Calculated properties

| crystal | space group | system | functional | result |
|---|---|---|---|---|
| VCo | Pm-3m | - | BLYP | ΔHf -0.1 eV per atom |
| Al4BAs5 | R3m | - | optB86b-vdW | conduction-band effective mass 0.10 m_0 |
| LiHfPtTl | F-43m | - | DFT-HSE06 | calculated minimum direct band gap 2.226 eV; harmonic average of the effective mass of holes over crystal directions 0.435 m_0; VRH shear modulus G 63.98 GPa; Young's modulus E in the Hill approximation 166.5 GPa; C11 185.2 GPa; C12 116.5 GPa |
| GeTiO4 | Cmmm | - | DFT-r2SCAN | mean atomic volume 10 Å^3/atom |
| ordered BaSe0.25Te0.75 | Pmmm | biaxial ε∥ = -0.8%, (001) plane | r²SCAN+D4 | static dielectric constant 12 |
| Sc3In2GaN6 | P3m1 | - | r²SCAN+D3(BJ) | conduction-band effective mass 0.22 m_0 |
| ScZrSi4 | F-43m | - | DFT-HSE06 | ΔHf -0.2 eV per atom |
| CoPdNi4 | Cmmm | - | DFT-PBEsol | aggregate compressional wave velocity VP 6.059 km s⁻¹; shear sound speed (polycrystalline) 3.255 km s⁻¹; elastic Debye temperature θD 483.9 K |